Calculated properties

Compound; Symmetry; Case; Method; Remark; Result
V5Ru4Ni; P4/mmm; -; BLYP; -; density of states within about 0.2 eV of the Fermi level 1.424 states/eV per atom
Cd5HgSTe5; Pmm2; -; TPSSh; -; calculated band gap 1.0 eV
C4H5IN2O; P-1; at 4 GPa; GLLB-SC; doubtful; electron effective mass 2.28 electron masses
ScIrNiGe2; I-4m2; -; r²SCAN; doubtful: it includes the strain energy of another functional's geometry; formation energy -0.6 eV per atom
ScWRu; Imma; -; MACE-MPA-0 (machine-learned potential); -; formation energy -0.2 eV per atom
Pb2CdS2Se; Imm2; -; DD-r²SCANH+SOC; -; calculated band gap 0.9 eV
LuNiZn4; F-43m; -; PET-OMat-S (machine-learned potential); without LO-TO splitting; highest zone-center phonon 300 cm⁻¹
Y2Co6Al3B; P-6m2; -3% uniaxial strain along [0001]; MVS; -; "density of states within about 0.4 eV of the Fermi level 0.864 states/eV per atom; largest spin moment on one atom 0.773 μB"